Simulation summary

Sb2SeTe2 (space group P-1), neutral Se-on-Te antisite (site 3 of 3), 30-atom cell, from the pure elements by r2SCAN+D4+SOC (remark: doubtful: it includes the strain energy of another functional's geometry) → energy of formation -0.3 eV
ordered Ta0.5Nb0.5W (space group P4/mmm), (110) slab, 4.5-Å-thick slab by hybrid DFT (HSE06) → E_vac − EF 4.7 eV
LiTl2TiCl6 (lithium thallium titanium chloride) (space group R-3), (10-10) slab, 6.0-Å-thick slab by r2SCAN+rVV10 → net magnetic moment μ 0.1 μB/atom
PtS2O8 (space group C2/m), Sb_Pt center, substituted fraction x = 1/4 by rVV10 → total spin moment ms of the cell 1 μB, largest local magnetic moment (spin contribution) 0.177 μB
SrMnAsO6 (space group P312) by DFT (r2SCAN) → N(E) within ~0.4 eV of EF 0.287 states/eV per atom, spin polarisation in the vicinity of the Fermi level 96.84 %, largest local magnetic moment (spin contribution) 2.219 μB
RhIr2Te6 (rhodium iridium telluride) (space group C2/m) by r2SCAN+D3(BJ) → N(E) within ~0.2 eV of EF 0.219 states/eV per atom
RbCrC2O6 (space group R-3), neutral C_i center, supercell of 40 atoms by evGW0@r2SCAN → computed maximum gap around the Fermi energy 5.182 eV, computed HOMO-LUMO gap 5.182 eV
BeGePAs (space group Cc), neutral Ge_As center, 40-atom cell, μi = μi(pure element) by DFT-PBEsol → energy of formation 1.2 eV